Simulation summary

## Nb1 Rh5 Si1 (#123)
r2SCAN+SOC results
density of states N(E) averaged over approximately E$_F$ ± 0.4 eV: 0.682 states/eV per atom

## (100) C2 Nb2 Zr1 surface (#71), d$_{slab}$ = 9.7 Å
PBEsol results
workfunction: 3.51 eV

## B2 Mo1 V1 (#26)
optB88-vdW results
computed E$_{gap}$: 0.00 eV

## Al8 Cu1 Pt1 Rh2 (#21), neutral Cu-on-Pt antisite, relative to the pure elements, supercell of 48 atoms
TM results
remark: doubtful: it includes the strain energy of another functional's geometry
formation energy: 1.39 eV

## BaMg3 (P63/mmc), (0001) surface, 10.7 Å film
SCAN+rVV10 results
remark: doubtful: it includes the strain energy of another functional's geometry
surface formation energy: 0.55 J/m2

## CaNi4Ga6 (P-6m2)
PBEsol results
density of states N(E) averaged over approximately E$_F$ ± 0.4 eV: 0.404 states/eV per atom
arithmetic mean of the Voigt and Reuss shear moduli: 48.74 GPa
VRH-averaged elastic modulus E: 128.6 GPa
second-order elastic constant C$_{11}$: 178.1 GPa
second-order elastic constant C$_{12}$: 92.86 GPa
second-order elastic constant C$_{13}$: 82.44 GPa

## Ni2AgIn2 (P3m1), (11-20) surface, 6.4 Å film
r2SCAN results
workfunction: 4.47 eV

## (10$\bar{1}$0) Cu4 Ga1 Pt1 surface (#164), d$_{slab}$ = 3.6 Å
AM05 results
workfunction: 4.38 eV

## (100) Mo1 Ta3 surface (#51), d$_{slab}$ = 6.9 Å
optPBE-vdW results
workfunction: 4.87 eV

## K1 Li1 Te1 (#129)
PET-OMat-S (machine-learned potential) results
second-order elastic constant C$_{44}$: 10.81 GPa
isotropic Poisson ratio (VRH): 0.237
longitudinal wave speed c$_L$ in a polycrystal: 3.380 km/s
speed of sound (shear waves, polycrystal): 1.984 km/s
Debye characteristic temperature from elastic data: 209.8 K

## Cs2MgBr3Cl (Immm)
revPBE0 results
computed E$_{gap}$: 5.90 eV

## (311) L12 MnPt$_3$ surface (#221), d$_{slab}$ = 4.7 Å
LDA results
density of states N(E) averaged over approximately E$_F$ ± 0.2 eV: 1.178 states/eV per atom
spin polarization near the Fermi level: 26.93 %
maximum site-projected spin moment: 3.824 μ_B